{"compound": "methylated amorphous SiO2 (a model of SiOCH), with 2.8 Si-CH3 and 1.4 OH per nm²", "system": "reaction OH* + nPrCOOH → C4H7O2* + H2O (nPrCOOH = butanoic acid), 1.45 nm² cell", "method": "ωB97M-V//r2SCAN+rVV10 with a CCSD(T) cluster correction", "remark": "r2SCAN+rVV10 missed its lab check on barriers; one patch of a glass that a learned potential made; the slab may have a lower form", "transition-state level, with the zero of energy at the separated reactants [eV]": 0.01}
{"compound": "diamond cubic silicon", "system": "N interstitial defect (N_i), M_tot = 0 μ_B at q = +1, M_tot = 1 μ_B at q = 0", "method": "DFT (r2SCAN)", "remark": "this method missed its lab check", "ε(+/0) − E_v [eV]": 0.23, "E_c − ε(+/0) [eV]": 0.54, "experiment": "Si (Fd-3m): defect level below the conduction band 0.142 eV (for N, donor, implanted at 625 C, possibly interstitial N), defect level below the conduction band 0.142 eV (for N, donor, ion implanted at 625 C, possibly interstitial N)"}